Crystal; Case; Method; Remark; Result
ZnEt2 adsorbed on amorphous Si3N4 with 4.3 NH2 and 4.3 NH per nm²; coverage 0.43 per nm², intact; r2SCAN+rVV10; "one small patch, and a learned potential made the glass; the surface is metastable, as it has a lower form"; "min. d(Zn–N), adsorbate Zn to surface N 2.29 Å; largest Zn-C bond length change upon adsorption 0.069 Å"
ZnMe2 adsorbed on bare cubic TaN(100), distorted; not dissociated, surface concentration 0.65E14 cm-2; rev-vdW-DF2; "the thin slab distorts; the surface is metastable, as it has a lower form"; min. d(Zn–N), adsorbate Zn to surface N 2.06 Å